Computed values

Within hybrid DFT (HSE06), NaSrPb3B3N6 (R-3m) is found to have an aggregate shear-wave velocity V_S of 2.497 km s⁻¹ and a Debye temperature from elastic wave velocities of 332.7 K.